Simulation summary

* NbCuZn (P-6m2), on the lattice of NbIrZn: r2SCAN ρ × λ parallel to the c axis 5.790 10⁻¹⁶ Ω m²
* Ru2YGeSi (I4mm): PET-OMat-S (machine-learned potential) elastic constant C44 61.00 GPa, VRH Poisson's ratio 0.297, speed of sound (longitudinal, polycrystalline) 5.556 km/s, aggregate shear-wave velocity VS 2.987 km/s, elastic Debye temperature θD 383.9 K
* W2Nb3 (I4/mmm): r2SCAN volume per atom 17 Å³/atom
* CoRh2Au (I-4m2): PBEsol net magnetization 0.7 μ_B/atom
* CuAg2Mg (I4/mmm), (110) in-plane biaxial strain of +1.2%: EAM (force field) volume per atom 17 Å³/atom
* ErAu5 (F-43m): MS1 formation energy from the elements -0.6 eV atom⁻¹
* ZnHg2CdS4 (I-42m): PBEsol elastic Debye temperature θD 208.2 K
* InAl5As6 (P-31m): HSE03 electronic DOS in a window of about ±0.4 eV centered on the Fermi energy 0.266 states/eV per atom
* CsGeO6I (P312): SevenNet-0 (machine-learned potential) volume per atom 17 Å³/atom
* AlPS4 (I-4): PBEsol on HSE06 bands + spin-orbit coupling 300 K electron mobility averaged over x, y and z 37.81 cm² V⁻¹ s⁻¹, electron mobility in the ab plane at room temperature 30.72 cm² V⁻¹ s⁻¹, electron mobility along the c axis at room temperature 52.01 cm² V⁻¹ s⁻¹, hole mobility μh at room temperature (averaged over directions) 16.01 cm² V⁻¹ s⁻¹, in-plane (ab) hole mobility at room temperature 15.16 cm² V⁻¹ s⁻¹, μh,c (300 K) 17.72 cm² V⁻¹ s⁻¹
* SnSi3Ge6 (Cm), under 4 GPa: HSE06 maximum first-shell Si–neighbour separation r_max 2.544 angstrom, change in cell volume -4.668 %
* InGaAl2N4 (Cm): MACE-MPA-0 (machine-learned potential) volume per atom 12 Å³/atom